DFT-r2SCAN run on barium gallium arsenide Ba7Ga4As9 (space group Pmmn, no. 59), Ba_i^{0} defect, 40-atom cell finished: density of states N(E) averaged over approximately E_F ± 0.4 eV = 0.130 states/eV per atom
WC run on lanthanum tritelluride, S_Te defect (5-fold site) in a sheet, 1 in 24 finished: density of states N(E) averaged over approximately E_F ± 0.4 eV = 0.264 states/eV per atom
PBEsol+D3(BJ) run on LaB4C2 (space group Amm2) (remark: doubtful) finished: density of states N(E) averaged over approximately E_F ± 0.4 eV = 0.206 states/eV per atom
DFT-PBEsol run on HfSe2Te2Ti (space group P3m1, no. 156) finished: density of states N(E) averaged over approximately E_F ± 0.4 eV = 0.366 states/eV per atom
DFT-PBE run on VNiSi (space group P-62m), Sb substituting for Si (next to 6 Ni and 3 V), 11.1% Sb (remark: not the ground state) finished: density of states N(E) averaged over approximately E_F ± 0.4 eV = 0.947 states/eV per atom, spin polarization around the Fermi energy = 15.10 %, total spin magnetic moment of the cell = 6.636 μB, maximum spin magnetic moment on a single atom = 0.896 μB
DFT-r2SCAN run on La5Pb3 (space group P63/mcm), Sb substituting for Pb, 1 in 12 finished: density of states N(E) averaged over approximately E_F ± 0.4 eV = 0.903 states/eV per atom
vdW-DF-cx run on C2SiTa (space group P3m1, no. 156), Sb_Ta defect (site 1 of 2), 1 in 8 finished: density of states N(E) averaged over approximately E_F ± 0.4 eV = 0.306 states/eV per atom
WC run on Ge2PbC3 (space group P3m1), B substituting for Ge (site 2 of 2), 1 in 8 finished: density of states N(E) averaged over approximately E_F ± 0.4 eV = 0.104 states/eV per atom
DFT-PBE run on hafnium tungsten aluminum carbide Hf3WAl2C2 (space group P3m1, no. 156), Si_C defect (next to 3 Hf and 3 W), 25% Si finished: density of states N(E) averaged over approximately E_F ± 0.4 eV = 0.411 states/eV per atom
DFT (LDA) run on molybdenum mononitride (space group P6_3/mmc, no. 194), vanadium substituting for Mo (site 2 of 2), 1 in 16 finished: density of states N(E) averaged over approximately E_F ± 0.4 eV = 0.420 states/eV per atom
optB88-vdW run on Pa-Pt compound PaPt3 (space group P6_3/mmc, no. 194), Zr_Pa defect, 1 in 6 finished: density of states N(E) averaged over approximately E_F ± 0.4 eV = 0.532 states/eV per atom
revPBE+D3(BJ) run on Li-Ag compound LiAg2 (space group P-3m1, no. 164) finished: density of states N(E) averaged over approximately E_F ± 0.4 eV = 0.296 states/eV per atom
vdW-DF run on Cu (space group Fm-3m) finished: density of states N(E) averaged over approximately E_F ± 0.4 eV = 0.269 states/eV per atom
WC run on ordered Ta0.5Nb0.5C (space group P-6m2, no. 187), under +1.5% of biaxial strain in the (0001) plane finished: density of states N(E) averaged over approximately E_F ± 0.4 eV = 0.773 states/eV per atom
DFT-PBEsol run on calcium palladium germanide Ca2Pd3Ge (space group R-3m, no. 166), Zr_Ca defect, 25% Zr finished: density of states N(E) averaged over approximately E_F ± 0.4 eV = 0.513 states/eV per atom
DFT (LDA) run on vanadium chromium silicide V5CrSi2 (space group P-4m2, no. 115) finished: density of states N(E) averaged over approximately E_F ± 0.4 eV = 1.165 states/eV per atom